{"formula": "hcp Cu", "sg": "P63/mmc", "case": "(0001) surface, 4.1 Å film", "xc": "DFT (PBEsol)", "work function [eV]": 4.88, "lab value": "Cu (Fm-3m): work function = 4.7 eV (photoelectric)"}
{"formula": "(1 0 0)-oriented monoclinic CoGe surface", "case": "slab thickness = 11.4 Å", "xc": "DFT (PBE)", "work function [eV]": 4.46}
{"formula": "CuAl2", "case": "slab model of the (001) surface, slab thickness ca. 13 Å, Miller indices {111} referred to the underlying cubic lattice", "xc": "optB86b-vdW", "work function [eV]": 4.25}
{"formula": "(0001)-oriented rhombohedral Co2Fe3 surface", "sg": "R-3m", "case": "slab thickness = 8.2 Å", "xc": "r2SCAN meta-GGA", "work function [eV]": 4.43}
{"formula": "rhombohedral PbSiAs2", "sg": "R3m", "case": "ultrathin sheet, 2L", "xc": "PBE+D3(BJ)", "remark": "doubtful", "work function [eV]": 3.71}
{"formula": "(0 1 0)-oriented monoclinic MoW2Ta2 surface", "sg": "Cm", "case": "slab thickness = 6.7 Å", "xc": "r2SCAN+rVV10", "work function [eV]": 4.91}
{"formula": "ZrN", "case": "slab model of the (10-10) surface, thickness ≈ 8 Å", "xc": "DFT-LDA", "work function [eV]": 4.36}
{"formula": "TiZrSi2", "case": "slab model of the (100) surface, slab thickness of about 7 Å, indexed in the ordered cell, Ti atoms nearest the surface replaced with Ta", "xc": "DFT (PBE)", "work function [eV]": 3.98}
{"formula": "(1 0 0)-oriented orthorhombic PdPtGeSi surface", "sg": "Pmn2_1", "case": "slab thickness = 7.1 Å", "xc": "DFT (PBE)", "work function [eV]": 4.55}
{"formula": "(0 1 0)-oriented orthorhombic MoW surface", "sg": "Cmmm", "case": "slab thickness = 6.7 Å", "xc": "DFT (PBEsol)", "work function [eV]": 4.82}
{"formula": "V2Cl3Br3", "case": "ultrathin sheet", "xc": "rVV10", "remark": "doubtful", "work function [eV]": 5.86}
{"formula": "Ge2SSe3", "case": "ultrathin sheet", "xc": "DFT (PBEsol)", "remark": "doubtful", "work function [eV]": 5.53}